compound	symmetry	case	method	remark	result
monoclinic As2Se3	P21/c	Si substituting for As (site 2 of 2), 1 in 16	rVV10	doubtful: this method may have relaxed the cell to another structure than the given one	substitution energy 0.54 eV
tetragonal Co5PdCu2O2	I4/mmm	-	r²SCAN	-	average volume per atom 11.7 Å3/atom
MoIr3	P63/mmc	(10-10) surface, 4.7 Å film	r²SCAN	-	electronic DOS in a window of about ±0.2 eV centered on the Fermi energy 1.096 states/eV per atom
CdZn3Te4	P-4m2	-	HSE	-	theoretical widest gap in the density of states around EF 1.916 eV; theoretical energy of the lowest unoccupied state relative to the highest occupied state 1.916 eV
orthorhombic Y2Se3(001) surface	Fddd	6.0 Å thin film	SG4	doubtful: it includes the strain energy of another functional's geometry	surface formation energy 0.53 J/m^2
tetragonal Nb2VSi2	P4/mbm	-	rev-vdW-DF2	doubtful: it includes the strain energy of another functional's geometry	E_f -0.58 eV/atom
tetragonal Ba2Zn(101) surface	I4/mcm	11.0 Å thin film	GGA-PBEsol	-	electronic DOS in a window of about ±0.2 eV centered on the Fermi energy 1.415 states/eV per atom
trigonal Hf3SnSSe7	P3m1	neutral Se vacancy defect (site 3 of 7), 36-atom supercell, referenced to the pure elements	r2SCAN+rVV10	doubtful: it includes the strain energy of another functional's geometry	energy of formation 3.85 eV